{"compound": "gaseous InMe2(OH2)", "system": "name: aquadimethylindium", "method": "ωB97M-V without VV10//ωB97X-D3(BJ)", "remark": "not checked against measurements", "mean static electronic polarizability ⟨α⟩ [Å^3]": 13.1}